Simulation summary

[DFT (r2SCAN)] C11b WSi₂ with Sn substituted on Si sites at the (112)[11̄0] symmetric tilt grain boundary, substituted for the most compressed Si atom, one solute atom per 0.82 nm² of grain boundary (remark: not checked against measurements): segregation energy from a substitutional site in bulk WSi2 (negative if bound) = 0.37 eV